DFT results

At the DFT (r2SCAN) level, La$_{2}$O(CN$_{2}$)$_{2}$ (No. 15) (for T = 600 K) shows an upper cut-off frequency enclosing 50% of the integrated spectral thermal conductivity κ(ω) for 100 nm grains of 58 cm⁻¹ and an upper cut-off frequency enclosing 90% of the integrated spectral thermal conductivity κ(ω) for 100 nm grains of 159 cm⁻¹.
At the DFT (r2SCAN) level, ScSeS (No. 2) (for T = 300 K) shows an upper cut-off frequency enclosing 50% of the integrated spectral thermal conductivity κ(ω) for 100 nm grains of 73 cm⁻¹ and an upper cut-off frequency enclosing 90% of the integrated spectral thermal conductivity κ(ω) for 100 nm grains of 241 cm⁻¹.
According to DFT (r2SCAN), monoclinic Sr$_{2}$ZnWO$_{6}$ (for T = 600 K) has an upper cut-off frequency enclosing 50% of the integrated spectral thermal conductivity κ(ω) for 100 nm grains of 75 cm⁻¹ and an upper cut-off frequency enclosing 90% of the integrated spectral thermal conductivity κ(ω) for 100 nm grains of 415 cm⁻¹.
At the r2SCAN+rVV10 level, Ba$_{2}$ZrTe$_{2}$S$_{2}$ (No. 139) (for T = 300 K) shows an upper cut-off frequency enclosing 50% of the integrated spectral thermal conductivity κ(ω) for 100 nm grains of 65 cm⁻¹ and an upper cut-off frequency enclosing 90% of the integrated spectral thermal conductivity κ(ω) for 100 nm grains of 190 cm⁻¹.
At the DFT (r2SCAN) level, Zr3SnO8 (P-43m) (at 600 K) shows an upper cut-off frequency enclosing 50% of the integrated spectral thermal conductivity κ(ω) for 100 nm grains of 143 cm⁻¹ and an upper cut-off frequency enclosing 90% of the integrated spectral thermal conductivity κ(ω) for 100 nm grains of 358 cm⁻¹.
At the DFT (r2SCAN) level, Pb$_{2}$Ti$_{4}$O$_{9}$F$_{2}$ (No. 12) (for T = 300 K) shows an upper cut-off frequency enclosing 50% of the integrated spectral thermal conductivity κ(ω) for 100 nm grains of 163 cm⁻¹ and an upper cut-off frequency enclosing 90% of the integrated spectral thermal conductivity κ(ω) for 100 nm grains of 438 cm⁻¹.
According to DFT (r2SCAN), Y$_{2}$CuInS$_{4}$ (No. 63) (for T = 300 K) has an upper cut-off frequency enclosing 50% of the integrated spectral thermal conductivity κ(ω) for 100 nm grains of 81 cm⁻¹ and an upper cut-off frequency enclosing 90% of the integrated spectral thermal conductivity κ(ω) for 100 nm grains of 171 cm⁻¹.
According to DFT (r2SCAN), ZrSi2O6 (C2/c) (at 600 K) has an upper cut-off frequency enclosing 50% of the integrated spectral thermal conductivity κ(ω) for 100 nm grains of 97 cm⁻¹ and an upper cut-off frequency enclosing 90% of the integrated spectral thermal conductivity κ(ω) for 100 nm grains of 546 cm⁻¹.
At the DFT (r2SCAN) level, YOF (No. 61) (for T = 600 K) shows an upper cut-off frequency enclosing 50% of the integrated spectral thermal conductivity κ(ω) for 100 nm grains of 80 cm⁻¹ and an upper cut-off frequency enclosing 90% of the integrated spectral thermal conductivity κ(ω) for 100 nm grains of 268 cm⁻¹.
At the DFT (r2SCAN) level, Sr$_{2}$Ni$_{2}$ZrS$_{5}$ (No. 12) (for T = 300 K) shows an upper cut-off frequency enclosing 50% of the integrated spectral thermal conductivity κ(ω) for 100 nm grains of 61 cm⁻¹ and an upper cut-off frequency enclosing 90% of the integrated spectral thermal conductivity κ(ω) for 100 nm grains of 124 cm⁻¹.
According to DFT (r2SCAN), spinel MnSc$_{2}$Se$_{4}$ (for T = 600 K) has an upper cut-off frequency enclosing 50% of the integrated spectral thermal conductivity κ(ω) for 100 nm grains of 47 cm⁻¹ and an upper cut-off frequency enclosing 90% of the integrated spectral thermal conductivity κ(ω) for 100 nm grains of 139 cm⁻¹.
At the r2SCAN+rVV10 level, SnP$_{2}$O$_{6}$F$_{2}$ (No. 147) (for T = 600 K) shows an upper cut-off frequency enclosing 50% of the integrated spectral thermal conductivity κ(ω) for 100 nm grains of 64 cm⁻¹ and an upper cut-off frequency enclosing 90% of the integrated spectral thermal conductivity κ(ω) for 100 nm grains of 220 cm⁻¹.
At the r2SCAN+U level, CuFeO(PO$_{4}$) (No. 62) (for T = 300 K) shows an upper cut-off frequency enclosing 50% of the integrated spectral thermal conductivity κ(ω) for 100 nm grains of 86 cm⁻¹ and an upper cut-off frequency enclosing 90% of the integrated spectral thermal conductivity κ(ω) for 100 nm grains of 226 cm⁻¹.
At the DFT (r2SCAN) level, KPO2NH (R-3) (at 300 K) shows an upper cut-off frequency enclosing 50% of the integrated spectral thermal conductivity κ(ω) for 100 nm grains of 51 cm⁻¹ and an upper cut-off frequency enclosing 90% of the integrated spectral thermal conductivity κ(ω) for 100 nm grains of 118 cm⁻¹.
At the DFT (r2SCAN) level, FeAsP (No. 31) (for T = 600 K) shows an upper cut-off frequency enclosing 50% of the integrated spectral thermal conductivity κ(ω) for 100 nm grains of 155 cm⁻¹ and an upper cut-off frequency enclosing 90% of the integrated spectral thermal conductivity κ(ω) for 100 nm grains of 298 cm⁻¹.
At the r2SCAN+U level, Ba$_{3}$Fe$_{2}$PtO$_{9}$ (No. 186) (for T = 300 K) shows an upper cut-off frequency enclosing 50% of the integrated spectral thermal conductivity κ(ω) for 100 nm grains of 61 cm⁻¹ and an upper cut-off frequency enclosing 90% of the integrated spectral thermal conductivity κ(ω) for 100 nm grains of 194 cm⁻¹.